First-principles data

| Formula | Symmetry | Case | Functional | Remark | Ionization energy [eV] |
|---|---|---|---|---|---|
| Tl2RbF7(100) slab | Cmmm, #65 | 6.9 Å slab | N12 | - | 8.65 |
| NbTeI3 | P2/c, #13 | sheet, 2L | HSE06+D3(BJ) | - | 5.61 |
| Cu2GeS3 | Cmc21 | (110) surface, 11.1 Å film | DFT (r2SCAN) | - | 5.25 |
| ordered Ga0.4Al0.6P(100) slab | C2, #5 | 17.3 Å slab | DFT (PBEsol) | - | 5.19 |
| V2HfO6(110) slab | C2/m, #12 | 12.9 Å slab | AM05 | - | 4.31 |
| ordered Si0.5Ge0.5(010) slab | Fmmm, #69 | 14.3 Å thick hydrogen-passivated film | HSEsol | - | 4.62 |
| TiHf2S6 | - | neutral vacant sulfur site (Va_{S}) in a sheet, supercell of 36 atoms | DFT (r2SCAN) | - | 5.48 |
| TlCsF2(001) slab | C2/m, #12 | 10.8 Å slab | DFT (PBEsol) | - | 5.31 |
| ZnAu2At4(101) slab | I-42m, #121 | 17.1 Å slab | HSEsol | - | 5.61 |
| HfTl2Se3 | P21/m, #11 | sheet, 2L | DFT (r2SCAN) | - | 4.04 |
| ordered AlAs0.5Sb0.5(11-20) slab | P3m1, #156 | 6.3 Å slab | DFT (LDA) | - | 5.35 |
| HgRbF2Br(110) slab | P21/m, #11 | 3.9 Å slab | DFT (LDA) | - | 6.81 |
| K3F2Br | Immm | (100) surface, 10.7 Å film | WC | - | 4.50 |
| Rb2CuCl2Br2 | Cmce | (001) surface, 7.1 Å film | DFT (LDA) | - | 6.30 |
| GaInAg2Te4(100) slab | I-42m, #121 | 6.3 Å slab | DFT (r2SCAN) | - | 4.99 |
| In4AlP2As3 | Cm | (010) surface, 4.2 Å film | HISS | - | 6.03 |
| AcCN2F(010) slab | P21/m, #11 | 10.3 Å slab | DFT (PBEsol) | - | 4.54 |
| BiSeBr | - | arsenic substitutional on selenium (As_{Se}) in a sheet, substitution level 1/12 | hybrid DFT (HSE06) | doubtful | 6.50 |
| Cu2InGaSe2Te2 | C2 | (100) surface, 14.7 Å film | PBEsol+D3 | - | 4.72 |
| AlGa2P2Sb(010) slab | Cm, #8 | 8.0 Å slab | PBEsol+D3(BJ) | - | 5.20 |
| CsBr3 | Pnma | (010) surface, 13.1 Å film | hybrid DFT (HSE06) | - | 6.89 |
| ZnHg4CdS6(010) slab | Cm, #8 | 12.2 Å slab | DFT (LDA) | - | 5.82 |
| Sn4CdTe5(100) slab | I4/m, #87 | 14.8 Å slab | hybrid DFT (HSE06) | - | 4.32 |
| SnGe3S2Se2(11-20) slab | R3m, #160 | 5.9 Å slab | hybrid DFT (HSE06) | - | 4.81 |
| NbZnF6(11-20) slab | R-3, #148 | 10.5 Å slab | DFT (r2SCAN) | - | 4.11 |
| HfRb2Cl6 | - | (10-11) film, parent-cubic {111} orientation, with a thickness of about 12 Å | HSE12 | - | 8.12 |
| TiSrN2(100) slab | P4/nmm, #129 | 17.3 Å slab | HSE12+SOC | - | 4.14 |
| Ga2In2P3As | - | (11-20) film, slab thickness of about 10 Å, surface indexed in the ordered cell | DFT (r2SCAN) | - | 5.33 |
| Cu2TlCsCl4(100) slab | I222, #23 | 11.1 Å slab | DFT (PBEsol) | - | 5.32 |
| RbSiH3 | P21/m | (110) surface, 14.0 Å film | TASK | - | 4.16 |
| NbS2F2 | P-1 | sheet, 1 layer | SG4 | - | 5.36 |
| ZrLa2CaO6(10-10) slab | R-3, #148 | 5.2 Å slab | r2SCAN+D3(BJ)-ATM | - | 4.98 |